{"formula": "Sb4SSe5", "case": "neutral Se vacancy (site 2 of 3) in a sheet, 20-atom cell", "xc": "DFT-PBEsol", "valence band maximum below the vacuum level [eV]": 4.88}